According to PET-OMAD-S+D3(BJ) (machine-learned potential), a neutral H interstitial in 2H-WS2 [P63/mmc] (24-atom cell, W-rich) has a formation energy of 0.8 eV.
According to DFT (PBEsol), monoclinic Ga2LuScO6 [Cm, monoclinic] has a mean electron effective mass of 0.34 electron masses.